Calculated properties

At the RPBE//rev-vdW-DF2 level, the TiBr3* → TiBr2* + Br* step on the Al-terminated γ-TiAl(110) slab (remark: this method puts whole depositions too far uphill; may include the slab's own magnetism) shows a reaction energy (each species adsorbed separately) of 0.16 eV.

At the LDA level, polar orthorhombic (Pca21) Hf0.5Zr0.5O2 with Y on 6.25% of the cation sites, Ti on 3.12% of the cation sites and compensating vacancies on 1.56% of the O sites (stress-free, one quasi-random Zr15Hf14Y2TiO63 cell, uniform polarization reversal with oxygen crossing the cation planes, through Pbcm) (remark: not checked against measurements) shows a switching barrier of 140.1 meV per formula unit, an energy of the reversed state relative to the start, with the dopants left in place of 6.5 meV per formula unit and a spontaneous polarization (half the charge switched along c) of 67.4 μC/cm².

At the r2SCAN level, substitutional O_N in the TiN(001)-electrode/a-HfO2/TiN(001)-electrode stack (interface 1, first electrode layer from the oxide, 5 titanium neighbours, N = 8.6×10¹³ cm⁻²) (remark: one site in one model; not checked against measurements) shows a formation energy at the electrode's Fermi level (against O2 molecules and N2 molecules) of -2.37 eV.

At the r2SCAN level, interstitial F in amorphous In-Zn oxide (In:Zn = 1:5) (at a site where it rests at charge -1 as a fluoride ion, with F bonded to Zn at 2.03 Å, Zn at 2.13 Å, Zn at 2.46 Å, Zn at 2.47 Å, In at 2.63 Å, Fermi level at the conduction band minimum, against ½F2) (remark: a learned potential made the glass; not checked against measurements; one site in one model; includes a lasting rearrangement of the glass) shows a formation energy (charge -1) of -2.65 eV.

At the r2SCAN+rVV10 level, the etch step (*O)3Si(OCH3) + H2O(g) → (*O)2Si(OCH3)(OH) + *OH (H2O breaking the Si-O back bond) on α-cristobalite SiO2(101) surface with 4.9 single silanols/nm² (periodic slab with a lateral area of 1.63 nm²) (remark: charges from the smooth valence density) shows a total Bader charge of the atoms that came from the gas (at the transition state) of -0.07 e and a total Bader charge of the atoms that came from the gas (with the products adsorbed) of -0.11 e.

According to r2SCAN+rVV10, the removal of one surface atom as H2O(g) on initially bare (110)-oriented rutile SnO2 after a surface uptake of 2.3 × 10¹⁴ HCl/cm² (lateral cell area of 1.29 nm²) (remark: not checked against measurements; an upper bound; sensitive to the slab's thickness) has a removal energy (at the easiest site found, with any ligands taken from the surface) of 3.83 eV.

At the ωB97X-D3(BJ) level, gaseous InH3(OMe2)⁺ (doublet, rearranged, cation of: (dimethyl ether)trihydridoindium) (remark: DFT may falsely share the charge between the ion's pieces) shows a shortest In-H distance of 1.707 Å and a In-O distance of 3.496 Å.

At the rev-vdW-DF2 level, the reaction CH3N(CH2)CH3* → CH3N(CH)CH3* + H* on Ni-terminated δ-Ni2Si(100) (axes b < a < c) shows a C-H distance in the transition state (breaking bond) of 1.80 Å, a magnitude of the transition state's imaginary frequency (rigid slab) of 549 cm-1, a net Bader charge on the adsorbate in the transition state of -0.13 e and a zero-point correction to the forward barrier of -0.14 eV.

At the ωB97M-V/SMD//B3LYP-D4 level, the second transition state in the aqueous cleavage of the Si-O bond of Si(OSiH3)2(OCH3)-OSiH3 (a cluster model of SiO2) by acid hydrolysis with H3O⁺ (3 further explicit waters, etchant at 1 mol/L, associative path; at this point: Si-O breaks) shows a Si-O Wiberg bond order (bond to the leaving group) of 0.18, an intrinsic atomic orbital charge on the central Si of 1.92 e and an intrinsic atomic orbital charge on the leaving O of -0.86 e.

According to LAK ΔSCF on r2SCAN geometries, an In atom (neighbours O at 2.02, 2.08 and 2.11 Å; H at 1.82 Å; nearest metal Ga at 2.96 Å; 1.82 Å from the defect) at an O vacancy holding one H (charge +1; as H on metal; the missing O was bonded to 2 In, 1 Ga and 1 Zn; nearest metals In at 2.1 Å, In at 2.2 Å, Ga at 2.2 Å, Zn at 2.6 Å and Zn at 3.6 Å) in amorphous 1:3:2 indium-gallium-zinc oxide (remark: not checked against measurements; a learned potential made the glass; without the cell's charged background, about 0.2 eV higher per unit of positive charge) has a core-level In 3d binding-energy shift (relative to its element's mean in the defect-free film) of 0.50 eV.

According to HISS, a vacancy of Ga next to a vacancy of N in wurtzite GaN (space group P63mc) (net spin 1 μB at charge -1 and 0 μB at charge -2) (remark: this method missed its lab check) has a transition level above valence band (-1/-2) of 2.26 eV and a transition level below conduction band (-1/-2) of 1.80 eV.

At the harmonic transition-state theory on RPBE//rev-vdW-DF2 level, the (CH3)2NNH2* fragmentation step giving N(CH3)2* + NH2* on an Ru(0001) slab shows a log10 of the forward rate constant in s⁻¹ (200 °C) of 10.3, a log10 of the forward rate constant in s⁻¹ (300 °C) of 10.8, a log10 of the forward rate constant in s⁻¹ (400 °C) of 11.2, a log10 of the backward rate constant in s⁻¹ (300 °C, per site at unit coverages) of -2.0 and a log10 of the reaction probability per collision from the gas (300 °C) of -3.4.

At the r2SCAN level, C at a Si site of the [001] Σ5 (310) symmetric tilt grain boundary in C1 (CaF2-type) NiSi2 (one segregated atom for every 0.92 nm² of boundary) (remark: not checked against measurements; the fracture surfaces are metastable; a lower, rearranged form isn't counted; the cut leaves faces that lie above the crystal's plain ones) shows a Rice-Wang change in the work of separation per solute atom (negative if embrittling) (solute at its most stable site on either fracture surface) of -0.18 eV, a change in the work of separation per area (solute at its most stable site on either fracture surface) of -0.03 J/m² and a free-surface segregation energy from a substitutional site in bulk NiSi2 (negative if bound) (solute at its most stable site on either fracture surface) of -2.31 eV.

According to r2SCAN+rVV10, F-exchanged Si(111):Cl (one Cl per top Si atom) with 0.9 Cl per nm² converted to F (lateral cell area of 1.15 nm²) (remark: this method missed its lab check on level shifts) has a highest occupied level of the slab's upper half (relative to vacuum) of -5.99 eV and a lowest unoccupied level of the slab's upper half (relative to vacuum) of -4.80 eV.

According to r2SCAN, Mg substituting for Sc at the Σ5 (210)[001] symmetric tilt grain boundary in L12 Al3Sc (one solute atom per 1.12 nm²) (remark: not checked against measurements) has a segregation energy from a substitutional site in bulk Al3Sc (negative if bound) (most stable site) of -0.45 eV.

At the HSE06 on r2SCAN geometries level, an O atom (bonded to 2 In and 1 Zn; 1.98 Å from the defect) at an O vacancy holding two H (charge +2; as one H on metal and a hydroxyl; the missing O was bonded to 4 In; nearest metals In at 2.3 Å, In at 2.3 Å, In at 2.3 Å, In at 2.6 Å and Ga at 3.6 Å) in amorphous InGaZnO4 with a low mass density of 5.53 g cm⁻³ (remark: such values missed their lab check; a learned potential made the glass) shows a quadrupole coupling C_Q of ¹⁷O of -5.53 MHz.

At the r2SCAN-D4//ωB97X-D3(BJ) level, gas-phase negative ion formation via e⁻ + HCS → CS⁻ + H (remark: not checked against measurements) shows a thermochemical threshold energy at 0 K of 2.10 eV.

At the r2SCAN+rVV10 level, Ru adatom on free-standing 1L 1H-MoSe2 with one top-face Se atom exchanged for O (remark: this method missed its lab check) shows a binding energy (at its deepest site, against the free atom, positive if bound) of 2.86 eV, an energy relative to the free atom (at the transition state for passing through) of -1.31 eV, an energy relative to bulk Ru (at its deepest site) of 3.81 eV, an energy relative to bulk Ru (at the transition state for passing through) of 5.36 eV, an energy relative to an adatom on the pristine sheet (at its deepest site) of -0.40 eV and an energy relative to an adatom on the pristine sheet (at the transition state for passing through) of 1.16 eV.

At the rev-vdW-DF2 level, the band of the Si-N stretch of NH2 bonded to Si (mixed with the bend of NH bonded to two Si; motion of the slab's own bonds; one mode per cell) at the reacting site after the step N-H* + SiMe2(NMe2)2 → N-SiMe2(NMe2)* + HNMe2 on β-Si3N4(0001) with NH2 and NH coverages of 6.0 and 6.0 nm⁻² (lateral cell size 1.5 nm²) (remark: such values missed their lab check in r2SCAN+rVV10; the product may have lower forms) shows a harmonic wavenumber of 837 cm-1.

At the r2SCAN+rVV10 level, wurtzite GaN doped with 41.7% Sc on the cation sites ((0001) film, 0% biaxial strain, one Ga28Sc20N48 SQS) shows a volume per cation site of 24.93 Å³, a c/a ratio of 1.555, a mean internal parameter u of 0.3897 and a mean in-plane stress (positive if tensile) of 0.0 GPa.

According to r2SCAN+rVV10, the reaction AsH3(g) → AsH2* + H* (dissociative adsorption; AsH2 goes to the In atom and H to the P atom) at the two atoms of one dimer (bare In and bare P) on (2×4) mixed-dimer phase of the bare InP(001) surface (2.77 nm² slab cell) has a Bader charge of the reacting In atom at the transition state of 0.46 e, a Bader charge of the reacting P atom at the transition state of -0.80 e, a Bader charge of the reacting As atom at the transition state of 0.32 e and a Bader charge of the reacting H atom at the transition state of 0.02 e.

At the RPBE//rev-vdW-DF2 level, CH2CCH2* → CH2CCH* + H* on Mo(321) (remark: not checked against measurements) shows a reaction energy (each species adsorbed separately) of -0.81 eV.

At the r2SCAN level, an O vacancy near the interface of Al2O3 on cation-terminated In0.5Ga0.5As(001) (2.0 Å into the amorphous Al2O3 from interface 1, the upper cation-terminated (001) face of In0.5Ga0.5As against Al2O3, total charge +1, reaction: H in the O vacancy → the vacancy + H on a nearby anion) (remark: one path at one site in one model; the reactants have a lower arrangement; the products have a lower arrangement; not checked against measurements) shows a reaction energy (final less initial state) of 0.46 eV.

At the r2SCAN ΔSCF on r2SCAN+rVV10 geometries level, a surface Al atom (bonded to 3 O and F, and to Cl of the adsorbate; 1.4 Å below the adsorbate-free surface's top heavy atom) beside intact adsorbed BCl3 on amorphous Al2O3 surface with F at an areal density of 7.2 atoms/nm² (θ = 0.90 nm⁻²) (remark: its lab check passed, but had no case like this; one small patch, and a learned potential made the glass; the surface is metastable, as it has a lower form; partly dissociated, with a bond stretched by over 18%; at best metastable, as a reacted form is lower; a bond of the surface opens) shows a core-level Al 2p3/2 binding-energy shift (relative to the substrate's own line) of 0.45 eV, an initial-state part of the Al 2p3/2 shift (relative to the substrate's own line) of 0.37 eV and a final-state (screening) part of the Al 2p3/2 shift (relative to the substrate's own line) of 0.08 eV.